Simulation summary

Q: What does ωB97M(2)//PBE0-D3(BJ) give for the gas-phase reaction [IrCl(PF3)2]2 → 2 IrCl(PF3)2 (remark: not checked against measurements)?
A: The enthalpy change of dissociation at 298 K is 251.3 kJ mol⁻¹.